Computed values

DFT-r2SCAN predicts that ZrTiGe2Si2 [C2/m] has a DOS within ~0.2 eV of E_F of 0.542 states/eV per atom, a ħω_p (directional average) of 5.679 eV and an orientation-averaged ρλ product of 10.36 10⁻¹⁶ Ω m².
optB86b-vdW gives SrNiSi2 [R-3m] a volume per atom of 18.9 Å³ per atom.